At the r2SCAN ΔSCF on r2SCAN+rVV10 geometries level, a C atom (bonded to 3 H and Si; one of 3 alike) of intact adsorbed SiMe3Cl on bare α-Al2O3(1-102) (coverage 0.82 per nm²) (remark: its lab check passed, but had no case like this; at best metastable, as a reacted form is lower) shows a C 1s binding energy (referenced to the vacuum level of the adsorbate-free surface, calibrated to one measured line) of 289.80 eV.
At the HSE06 ΔSCF on r2SCAN+rVV10 geometries level, a C atom (bonded to 3 H and Si; one of 2 alike) of intact adsorbed SiMe2(NMe2)2 on β-Si3N4 (0001) surface without adsorbates (adsorbed at an areal density of 0.67/nm²) (remark: its lab check passed, but had no case like this; the surface is metastable, as it has a lower form; at best metastable, as a reacted form is lower) shows a C 1s binding energy (referenced to the vacuum level of the adsorbate-free surface, calibrated to one measured line) of 290.34 eV.